r²SCAN+U predicts that Tl₂NpI₂Cl₄ (I4/mmm, no. 139) has a net spin moment of 0.00 μB/atom.
r²SCAN+rVV10 gives MnSbSe₂Br (Pnma, no. 62) a net spin moment of 0.00 μB/atom.
r2SCAN gives Sc2AuC (P63/mmc) a net spin moment of 0.00 μB/atom.
r2SCAN gives Ba₃PtO₅ (P4/mbm, no. 127) a net spin moment of 0.22 μB/atom.
r2SCAN predicts that Ca₂MnPt₄Ga₃ (P4̄m2, no. 115) has a net spin moment of 0.00 μB/atom.
r²SCAN+rVV10 predicts that ZnCr₂Te₄ (Fd3̄m, no. 227) has a net spin moment of 0.86 μB/atom.
r2SCAN gives Sc₄BiSb₂ (I4̄2d, no. 122) a net spin moment of 0.42 μB/atom.
r²SCAN+U gives BiMg₃₀CoO₃₂ (P4/mmm, no. 123) a net spin moment of 0.03 μB/atom.
r²SCAN+rVV10 gives Rb₂MnZr₂Se₆ (C2/m, no. 12) a net spin moment of 0.00 μB/atom.
r2SCAN predicts that MgMn3Fe3P4 (P-6m2) has a net spin moment of 1.00 μB/atom.
r2SCAN predicts that Hf₄CoAu (P4/mmm, no. 123) has a net spin moment of 0.00 μB/atom.
r2SCAN predicts that VPt₆Al (P4/mmm, no. 123) has a net spin moment of 0.00 μB/atom.
r²SCAN+rVV10 gives KCr₂Te₄ (P2/m, no. 10) a net spin moment of 0.79 μB/atom.
r²SCAN+U+rVV10 predicts that Cs₂CrBrCl₅ (Fmm2, no. 42) has a net spin moment of 0.22 μB/atom.
r²SCAN+rVV10 predicts that C₂₀H₈CoN₆S₈ (P1̄, no. 2) has a net spin moment of 0.02 μB/atom.
r2SCAN predicts that CaV2Ga4 (I4/mmm) has a net spin moment of 0.00 μB/atom.
r²SCAN+rVV10 predicts that RbCrP₂Se₃S₄ (C2, no. 5) has a net spin moment of 0.00 μB/atom.
r²SCAN+U+rVV10 predicts that CsFe₂PdBr₈ (P1, no. 1) has a net spin moment of 0.58 μB/atom.
r²SCAN+U gives Ca₄NiCo₃Si₈O₂₄ (P1, no. 1) a net spin moment of 0.00 μB/atom.
r²SCAN+rVV10 gives MgUI₆ (C2/c, no. 15) a net spin moment of 0.25 μB/atom.
r2SCAN gives Ba₃IrO₇ (P4/mbm, no. 127) a net spin moment of 0.09 μB/atom.
r²SCAN+rVV10 gives La7RuBr12 (R-3) a net spin moment of 0.00 μB/atom.
r²SCAN+U predicts that Ba₂MnTeO₆ (Fm3̄m, no. 225) has a net spin moment of 0.00 μB/atom.
r2SCAN predicts that Ca₂MnCu₃Ge₄ (P4̄m2, no. 115) has a net spin moment of 0.33 μB/atom.